Computed values

We ran PBEsol on Ti$_{8}$C$_{3}$N in #21 and found that its calculated density is 4.663 g/cm3, its mean nearest-neighbor separation is 2.070 Å, its cell parameter a is 5.916 Å, its lattice constant b is 8.802 Å, its unit-cell parameter c is 5.922 Å and its mean N–neighbor distance (6 nearest neighbors) is 2.076 Å.
We ran PBEsol+D3(BJ) on the CaSrPCl (110) surface in #123 (film thickness 15.2 Å) and found that its valence band maximum below the vacuum level is 3.4 eV.
When the AlCu$_{4}$ (10$\bar{1}$1) surface in #166 (film thickness 6.8 Å) is calculated with SevenNet-0 (machine-learned potential), the E$_{surf}$ is 1.3 J m-2.
When a neutral arsenic-on-aluminum antisite defect (next to 1 As and 3 Bi) in Al$_{2}$AsBi in #156 (36 atoms/cell) is calculated with HSE06+D3(BJ) (remark: doubtful), the net magnetic moment of the simulation cell (spin only) is 0.056 Bohr magnetons.